First-principles data

CHICO adsorbed on the Ru (0001) facet by r2SCAN+rVV10//rev-vdW-DF2 (remark: the same calculation in rev-vdW-DF2 missed its lab check on binding energies; some starts fell apart, so it may be short-lived) -> harmonic free energy of adsorption at 10 Pa (200 °C) -2.27 eV, harmonic free energy of adsorption at 10 Pa (300 °C) -1.97 eV, harmonic free energy of adsorption at 10 Pa (400 °C) -1.68 eV
Si2Cl6 adsorbed on Si-terminated tetragonal MoSi2(112) by optB88-vdW//rev-vdW-DF2 (remark: the same calculation in rev-vdW-DF2 missed its lab check on binding energies) -> harmonic free energy of adsorption at 10 Pa (200 °C) 0.57 eV, harmonic free energy of adsorption at 10 Pa (300 °C) 0.83 eV, harmonic free energy of adsorption at 10 Pa (400 °C) 1.09 eV